gas-phase ion-pair formation e⁻ + Rh(hfac)(cod) → Rh(cod)⁺ + hfac⁻ + e⁻, cod: 1,5-cyclooctadiene, hfac: hexafluoroacetylacetonato / B2GP-PLYP-D3(BJ)//ωB97X-D3(BJ) (remark: not checked against measurements) / thermodynamic threshold energy at 0 K: 6.76 eV
1L-Ga₂Se₃ (α-In₂Se₃ type), at -2% biaxial strain, uniform polarization reversal at fixed lattice, starting with the fourfold metal below and sixfold above, s is the path length over all atoms / r²SCAN+rVV10 (remark: not checked against measurements) / electrostatic potential difference at s = 2.18 Å (top vacuum minus bottom vacuum): 0.00 V
β-gallium sesquioxide (space group C2/m), lithium in an interstitial position, +1 charge state, 1 × 10²⁰ defects per cm³, excluding scattering by free carriers, isotropic average / r²SCAN + T-matrix and Boltzmann transport (remark: this method missed its lab check on dopants that give free carriers; the defect's scattering is probably a little low) / 200 K lattice thermal conductivity: 25.6 W/m-K / 400 K lattice thermal conductivity: 12.1 W/m-K / 600 K lattice thermal conductivity: 8.04 W/m-K
gas-phase abstraction Cu(iPr-amd) + H → Cu(CH3CH(CH3)NC(CH3)NC(CH3)CH3) + H2, iPr-amd: N,N'-diisopropylacetamidinate / transition-state theory with Eckart tunneling on PBE0-D3(BJ)//ωB97X-D3(BJ) (remark: not checked against measurements; in ωB97M-V at 300 °C it's limited by collisions, so only an upper bound; overstated, as the saddle lies below the reactants) / log₁₀ of the rate coefficient in cm³ molecule⁻¹ s⁻¹ at 100 °C in the high-pressure limit: -8.7 / log₁₀ of the rate coefficient in cm³ molecule⁻¹ s⁻¹ at 200 °C in the high-pressure limit: -8.6 / log₁₀ of the rate coefficient in cm³ molecule⁻¹ s⁻¹ at 300 °C in the high-pressure limit: -8.6 / log₁₀ of the rate coefficient in cm³ molecule⁻¹ s⁻¹ at 400 °C in the high-pressure limit: -8.5
gas-phase reaction GaH2(nPr) → GaH + C3H8 / CCSD(T)//PBE0-D3(BJ) (remark: not checked against measurements) / ΔrH(298 K): 40.5 kJ/mol
elemental ruthenium (space group P6₃/mmc), freestanding (112̄0) thin film (t = 1.76 nm), 13-atomic-layer-thick film / r²SCAN (remark: this method missed its lab check on elements' work functions; magnetic here, unlike the bulk, perhaps spuriously) / WF: 4.34 eV
gas-phase ligand exchange BCl3 + Al(N(CH3)2)3 → BCl2N(CH3)2 + Al(N(CH3)2)2Cl / transition-state theory with Eckart tunneling on PBE0-D3(BJ)//ωB97X-D3(BJ) (remark: not checked against measurements; in ωB97M-V at 300 °C it's limited by collisions, so only an upper bound; overstated, as the saddle lies below the reactants; the pair may be trapped as a complex) / log₁₀ of the rate coefficient in cm³ molecule⁻¹ s⁻¹ at 100 °C in the high-pressure limit: -9.6 / log₁₀ of the rate coefficient in cm³ molecule⁻¹ s⁻¹ at 200 °C in the high-pressure limit: -9.5 / log₁₀ of the rate coefficient in cm³ molecule⁻¹ s⁻¹ at 300 °C in the high-pressure limit: -9.5 / log₁₀ of the rate coefficient in cm³ molecule⁻¹ s⁻¹ at 400 °C in the high-pressure limit: -9.4
gas-phase electron-impact dissociative ionization e + MnO₃ → MnO₂⁺ + O + 2e / PBE0-D3(BJ)//ωB97X-D3(BJ) (remark: not checked against measurements; the double hybrid and the other functionals disagree; a ground state's spin is unsure) / thermodynamic threshold energy at 0 K: 13.81 eV
Ni-site Ag at the [11̄0] symmetric tilt Σ3 (112) grain boundary in CsCl-type NiAl, one solute per 0.80 nm² of boundary area / r²SCAN (remark: not checked against measurements) / minimum segregation energy over all sites, relative to a substitutional site in bulk NiAl (negative if bound): -0.35 eV
Ni(CH3CH(CH3)NCHCHNC(CH3)CH3)(iPr-dad) adsorbed on Ni/Si-terminated NiSi(111), iPr-dad: 1,4-diisopropyl-1,4-diazabutadiene / optB88-vdW//rev-vdW-DF2 (remark: the same calculation in rev-vdW-DF2 missed its lab check) / reaction energy to form it from solid nickel and gaseous CH₄, NH₃ and H₂: 11.49 eV
gas-phase dissociative electron attachment e⁻ + As(OMe) → As⁻ + OCH3 / PBE0-D3(BJ)//ωB97X-D3(BJ) (remark: not checked against measurements) / thermodynamic threshold energy at 0 K: 1.84 eV
H-terminated Si(100)-(2×1) with one H per dimer atom, reaction Si-H* + Zr(NMe2)4 → Si-Zr(NMe2)3* + HNMe2 (ligand exchange on a hydrogen-ended surface), 1.18 nm² supercell / HSE06-D3(BJ)//r²SCAN+rVV10 (remark: not checked against measurements) / Ea (relative to the adsorbed state): 0.47 eV / saddle-point energy relative to the separated reactants: -0.33 eV / reverse activation barrier measured from the adsorbed final state: 0.63 eV / energetic span δE, max(Ej − Ei) with state j after state i, desorption included: 0.47 eV
gas-phase reaction AlBr3(OH2) → AlBr3 + H2O / ωB97M(2)//PBE0-D3(BJ) (remark: this method missed its lab check) / enthalpy of bond dissociation at 298 K: 104.6 kJ/mol
methylated amorphous SiO₂ with 2.8 × 10¹⁴ Si-CH₃/cm² and 1.4 × 10¹⁴ OH/cm² (SiOCH model), (tert-butylimido)tris(dimethylamido)tantalum adsorbed on a full inhibitor layer of (dimethylamino)trimethylsilane (bound by SiMe3(NMe2) + H* → SiC3H9* + C2H7N; 0.7 per nm²), surface cell area 1.45 nm² / HSE06-D3(BJ)//r²SCAN+rVV10 (remark: not checked against measurements; one patch of a glass that a learned potential made; the slab may have a lower form) / energy of molecular adsorption, with negative values meaning bound: -1.09 eV
2H-WS2 (space group P63/mmc), Bi on W's site / r²SCAN+rVV10 with HSE06 band edges (remark: a lower state may be missing; this method missed its lab check) / most positive stable charge: 0.00 e
distorted cubic TaN(100) without adsorbates, surface Ta atom (bonded to H and 4 N, and to Si of the adsorbate; 0.5 Å below the adsorbate-free surface's top heavy atom; one of 2 alike) beside reacted trisilylamine (split into SiH2 (on N and Ta), 3 × H (on Ta) and H4NSi2 (on N and Ta)), adsorbed at a surface density of 0.65 × 10¹⁴ per cm² / PBEsol ΔSCF on r²SCAN+rVV10 geometries (remark: its lab check passed, but had no case like this; the thin slab distorts; the surface is metastable, as it has a lower form; the slab is probably too thin, so it may be 0.4 eV off; its calibration, in a metal, may not carry over; other products may be lower) / Ta 4f7/2 BE (vs. EF, one-point calibration to experiment): 23.06 eV
molybdenum at the [11̄0] tilt Σ11 (113) symmetric coincidence-site-lattice grain boundary in FCC Rh, one solute per 0.84 nm² of boundary area / r²SCAN (remark: not checked against measurements) / surface segregation energy from a substitutional site in bulk Rh, solute at its most stable site on either fracture surface (negative if bound): -0.06 eV
the gas-phase oxidative addition W(CO)5 + CH3CH2I → W(C2H5)I(CO)5 / PBE0-D3(BJ)//ωB97X-D3(BJ) (remark: the same calculation in ωB97M-V missed its lab check on transition metals' reaction enthalpies) / reaction enthalpy ΔHr (298 K): -66.1 kJ/mol
Mn at the coincidence interface of Cu(111) with β-Si3N4(0001), one solute atom per 0.50 nm², matched at 9:1 surface cells, rotated by 0°, Si3N4 strained by -0.3% and -0.3% / GGA-PBEsol (remark: the same calculation in r2SCAN missed its lab check; an idealized interface, with no sites tried inside the Si3N4; the conductor would break within itself first; the fracture surfaces are metastable; includes a transfer of charge that parted faces wouldn't have) / Δ(2γ_int) per solute atom in the Rice-Wang model, solute on the Si₃N₄ fracture surface (negative = embrittling): -0.40 eV
rocksalt-structured Al₀.₇₅Sc₀.₂₅N with substitutional Ga at a cation fraction of 50%, stress-free, Ga₂₄Sc₁₂Al₁₂N₄₈ SQS supercell, one configuration / LDA (remark: the same calculation in r2SCAN+rVV10 missed its lab check) / energy difference from the wurtzite phase, E − E_wurtzite: 327.7 meV per formula unit
elementary step MoOI₄* → MoOI₃* + I* on Si-terminated MoSi₂(101̄1) (hexagonal phase) / harmonic transition-state theory on optB88-vdW//rev-vdW-DF2 (remark: the same calculation in rev-vdW-DF2 missed its lab check on barriers; the surface itself rearranges; the saddle has no imaginary mode on a rigid slab; the saddle is mainly another motion than the bond's breaking; further bonds break past the saddle) / log10 of the backward rate constant in site⁻¹ s⁻¹ at 300 °C and unit coverages: 0.5
amorphous HfO₂ with 6.7 OH/nm², reaction MoF6 → MoF5* + F* (with one of the surface's O pulled off it and onto the Mo in the product's settled form), surface cell area 1.19 nm² / r²SCAN+rVV10 (remark: one patch of a glass that a learned potential made; other bonds change too) / Bader atomic charge of the Hf atom taking part in the reaction, at the transition state: 2.73 e / Bader atomic charge of the O atom taking part in the reaction, at the transition state: -0.96 e / Bader atomic charge of the Mo atom taking part in the reaction, at the transition state: 3.10 e / Bader atomic charge of the F atom taking part in the reaction, at the transition state: -0.74 e
the reaction Si(CH3)2* → SiCH3* + CH3* on Mo(110) / rev-vdW-DF2 (remark: this method missed its lab check) / ETS − EIS, with the adsorbed reactant as initial state: 0.22 eV
amorphous In-Ga oxide (In:Ga = 3:1), O atom (bonded to 2 In and 1 Ga; 3.88 Å from the defect) at an O vacancy (charge +2; the missing O was bonded to 2 In and 1 Ga; nearest metals In at 2.4 Å, In at 2.5 Å, Ga at 3.0 Å, In at 3.2 Å and Ga at 3.4 Å) / r²SCAN (remark: not checked against measurements; a learned potential made the glass; without the cell's charged background, about 0.2 eV higher per unit of positive charge; with the core hole its sign may differ) / initial-state O 1s binding energy relative to the average for oxygen in the defect-free film: -0.22 eV / initial-state ΔBE(O 1s) vs. the same atom without the defect: 0.11 eV